DFT results

- the gas-phase dissociative ionization e⁻ + LaCl3(NMe3) → LaCl3 + NMe3⁺ + 2 e⁻: B2GP-PLYP-D3(BJ)//ωB97X-D3(BJ) (remark: not checked against measurements) thermochemical reaction threshold ΔE(0 K) 9.36 eV